Q: What does LAK give for TlPbI3 [Cmcm] (+2.4% biaxial strain in the (001) plane)?
A: The directionally averaged hole effective mass (harmonic mean) is 0.808 m0.

Q: What does rev-vdW-DF2 give for BaAt₂ [P-3m1]?
A: The bulk modulus K is 10 GPa.

Q: What does rSCAN give for ZrS₂ [Fd-3m]?
A: The average volume per atom is 23.8 Å3/atom.

Task: estimate the SevenNet-0 (machine-learned potential) result for Sc₂Pt₆B [Fm-3m].
Answer: longitudinal sound velocity v_l (polycrystalline) 4.089 km/s, speed of sound (shear waves, polycrystal) 1.113 km/s and Debye temperature from elastic constants 151.6 K

Q: What does PBEsol+DMFT give for LiMgFeO3 [Imm2] (+1.5% uniaxial strain along [001], other dimensions held)?
A: The computed energy band gap is 3.62 eV.

Task: estimate the SevenNet-0 (machine-learned potential) result for Pt₃Rh₂Al [Cmmm] (constrained to the Pt₃Cu₂Al lattice).
Answer: bulk modulus K 284 GPa

Task: estimate the r2SCAN+D3(BJ) result for C₁₈H₁₂N₆NiS₄ [P-1] (pressure: 3 GPa).
Answer: lattice parameter a 6.969 Å, lattice parameter b 8.512 Å, lattice parameter c 8.901 Å, crystallographic density D_x 1.879 g/cc, nearest-neighbor distance averaged over all atoms 1.206 Å and minimum first-shell coordination distance d_min of C 1.076 Å

Q: What does r2SCAN+D3(BJ) give for ZrNbSn₂Te₈ [Pm]?
A: The average distance from the Te site to its first coordination shell is 2.911 Å.

Task: estimate the r2SCAN+D3(BJ) result for C₁₀H₈ClP₃ [P-1].
Answer: crystallographic density D_x 1.494 g/cc, nearest-neighbor distance averaged over all atoms 1.260 Å, lattice parameter a 4.196 Å, lattice parameter b 11.74 Å, lattice parameter c 12.33 Å and average distance from the P site to its first coordination shell 1.671 Å

Task: estimate the PBEsol result for Lu4AsP3 [Pm-3m] (remark: doubtful).
Answer: heat of formation -1.57 eV per atom

Q: What does DD-RSH-CAM give for Na4CdAs2 [R-3m] (+2.4% biaxial strain in the (0001) plane)?
A: The computed energy band gap is 1.35 eV.

Q: What does LDA give for SnSi₇C₃Ge₅ [R3m] (remark: doubtful: it includes the strain energy of another functional's geometry)?
A: The heat of formation is 0.37 eV per atom.

Task: estimate the SevenNet-0 (machine-learned potential) result for VGaF3 [Pm-3m].
Answer: average volume per atom 14.9 Å3/atom

Q: What does Stillinger-Weber (force field) give for CdHgS₂ [Pmc2₁]?
A: The average volume per atom is 25.0 Å3/atom.

Task: estimate the PBEsol result for RuNi6Pd2 [Immm].
Answer: spin polarization P close to the Fermi level -26.32 %

Task: estimate the PBEsol result for Sc₂InGaO₆ [R3] (uniaxially strained by +0.75% along [11-20]).
Answer: strain-induced change in total energy 0.371 meV atom⁻¹ and uniaxial tensile stress (negative in compression) 1.534 GPa